Calculated properties

With r2SCAN+U, we obtain for trigonal RuNiAgF6 in P-31c a gap slope with pressure of -27.5 meV/GPa, a computed gap slope with log volume of 1.44 eV, a computed least direct gap slope with log volume of 1.44 eV, a log moment slope with log volume of 0.02 and a hydrostatic bulk modulus of 52.5 GPa.

With r2SCAN+U, we obtain for monoclinic U3Tl2SbO12 in C2/m an electron effective mass of 31.00 m_e.

With HSE06 hybrid DFT, we obtain for K3InNp2S6 in C2/m a computed least direct gap of 1.29 eV.

Calculations on orthorhombic CrTlNa2F8 in Cmmm with r2SCAN+U shifted to the HSE06 gap yield a refractive index at long wavelengths of 1.51, an electronic permittivity of 2.28, a refractive index at 589 nm of 1.53, a birefringence at long wavelengths of 0.091, a birefringence at 589 nm of 0.103 and a Abbe number of 39.

With r2SCAN+rVV10, we obtain for NaCuInBr6 in C2 an electron effective mass of 8.20 m_e.

Calculations on Sr5YS6 in C2/m with r2SCAN+rVV10 yield a width of hyperbolic range of 0.00 eV and a mean interband ε2 from 800 to 2500 nm of 0.29.

With r2SCAN meta-GGA, we obtain for trigonal Cd2K2Si2O7 in P-31m a nearest neighbours (Si–O) of 1.63 Å, a nearest neighbours (Cd–O) of 2.33 Å and a nearest neighbours (K–O) of 2.80 Å.

Calculations on monoclinic MnBiSr3O6 in P21/c with r2SCAN+U yield a formation energy of -2.5 eV/atom.

Calculations on tetragonal Zn4CuMg5 in P4/mmm with r2SCAN meta-GGA yield an elastic constant (C11) of 72.2 GPa, an elastic constant (C12) of 55.7 GPa, an elastic constant (C13) of 56.7 GPa, an elastic constant (C33) of 66.6 GPa, an elastic constant (C44) of 55.2 GPa and an elastic constant (C66) of 56.5 GPa.

Calculations on Ag4CuCl7 in Cm with r2SCAN+U+rVV10 yield a magnetisation of 0.064 T and a spin polarisation at Fermi level of -38 %.

With r2SCAN meta-GGA, we obtain for tetragonal Y3S4 in I4/mmm a wavelength (dip in reflectance) of 710 nm and a reflectance (dip in reflectance) of 5 %.

Calculations on La3CuAl in C2/m with r2SCAN meta-GGA yield a quadrupole coupling size (Al) of 4.18 MHz and a highest NQR line (Al) of 1.21 MHz.

Calculations on hexagonal SnCuU in P63/mmc with r2SCAN meta-GGA yield a shear modulus of 43.6 GPa, a Young's modulus of 110 GPa, a Poisson ratio of 0.26, a density of 10.2 g/cm³, a hydrostatic bulk modulus of 73.0 GPa and a universal anisotropy index of 0.47.

Calculations on rhombohedral V3Nb2Ge in R-3m with r2SCAN meta-GGA yield a states at the Fermi level of 0.92 per eV per atom.

Calculations on CsRbGa2As2O7 in Imm2 with r2SCAN meta-GGA yield a shear modulus of 17.4 GPa, a Young's modulus of 47.0 GPa, a Poisson ratio of 0.35, a density of 4.16 g/cm³, a hydrostatic bulk modulus of 48.7 GPa and a universal anisotropy index of 1.7.

With r2SCAN meta-GGA, we obtain for trigonal Al3Be8Tc in P3m1 a formation energy of -0.2 eV/atom.

Calculations on Y3Ir3Si2 in Pnma with r2SCAN meta-GGA yield a volume of 19 Å³/atom.

With r2SCAN meta-GGA, we obtain for Y3Ga4Al2 in C2/m a field gradient Vzz (Al) of 0.78 ×10²¹ V/m², a field gradient's asymmetry (Al) of 0.31, a quadrupole coupling size (Al) of 2.75 MHz and a highest NQR line (Al) of 0.810 MHz.

With r2SCAN+U, we obtain for CsBiCuF6 in P1 a computed least direct gap of 3.30 eV and a computed band gap with spin-orbit coupling of 3.19 eV.

With r2SCAN meta-GGA, we obtain for orthorhombic Al3Ga2Zn3 in Immm a unscreened plasma energy of free electrons of 10.89 eV, a least unscreened plasma energy over polarisations of 10.11 eV, a lowest plasmon of 14.30 eV, a plasmonic quality −ε1/ε2 at 633 nm of 1.2, a sunlight absorbed by an opaque piece of 11 % and a daylight through a 10 nm film of 7 %.

Calculations on triclinic C10H7Fe2NO7Se2 in P-1 with r2SCAN+rVV10 yield a volume of 13 Å³/atom.

With r2SCAN meta-GGA, we obtain for hexagonal Ru12Ca2P7 in P-6 an interband ε2 (0.5 eV) of 67, an interband ε2 (0.75 eV) of 46, an interband ε2 (1 eV) of 30, an interband ε2 (1.25 eV) of 30, an interband ε2 (1.5 eV) of 30 and an interband ε2 (2 eV) of 24.

Calculations on rhombohedral YbFrTe2 in R-3m with HSE06 hybrid DFT yield a sizes of the largest moments within atomic spheres (Yb) of 0.93 μB.

With r2SCAN meta-GGA, we obtain for cubic plutonium hexaboride in Pm-3m a plasma frequency of 1.24 eV, a rms Fermi velocity of 1.12 ×10⁵ m/s and a resistivity times mean free path of 46.5 ×10⁻¹⁶ Ω m².

Calculations on tetragonal MoV2 in I4/mmm with r2SCAN meta-GGA yield a plasma frequency of 6.87 eV, a rms Fermi velocity of 4.49 ×10⁵ m/s, a resistivity times mean free path of 5.27 ×10⁻¹⁶ Ω m², a lowest plasma frequency of 6.18 eV, a highest plasma frequency of 7.19 eV and a resistivity times mean free path along best axis of 4.80 ×10⁻¹⁶ Ω m².

With r2SCAN meta-GGA, we obtain for tetragonal SnCu2La5 in I4/mcm a magnetic moment of 0.1 μB/atom.

With HSE06 hybrid DFT, we obtain for monoclinic Au3Pd9La in C2/m a computed band gap of 0.0 eV.

With r2SCAN meta-GGA, we obtain for orthorhombic AlNbZr2 in Cmcm a states at the Fermi level per eV per atom of its element (Zr 4d) of 0.69, a states at the Fermi level per eV per atom of its element (Nb 4d) of 1.00 and a states at the Fermi level per eV per atom of its element (Al 3p) of 0.38.

With r2SCAN+rVV10, we obtain for orthorhombic Fr2Sb3 in Fmmm a computed least direct gap of 0.52 eV, a computed band gap with spin-orbit coupling of 0.45 eV and a computed least direct gap with spin-orbit coupling of 0.45 eV.

With r2SCAN meta-GGA, we obtain for orthorhombic Au3BaP in Cmcm an interband ε2 (3 eV) of 8.4 and an interband ε2 (5 eV) of 6.3.

With r2SCAN+rVV10 shifted to the HSE06 gap, we obtain for rhombohedral AgSr2P in R-3m a computed onset above band gap of 0.26 eV, an onset of direct absorption at 10 per μm of 1.75 eV, a direct absorption at 589 nm of 24 per μm and an efficiency of an ideal solar cell 0.5 μm thick by direct absorption of 25.1 %.

With r2SCAN+rVV10, we obtain for orthorhombic CuNd2CsSe4 in Cmcm a field gradient Vzz (Cs) of -3.97 ×10²¹ V/m², a field gradient's asymmetry (Cs) of 0.35, a quadrupole coupling size (Cs) of 0.329 MHz, a highest NQR line (Cs) of 0.070 MHz, a field gradient Vzz (Cu) of -2.55 ×10²¹ V/m² and a field gradient's asymmetry (Cu) of 0.65.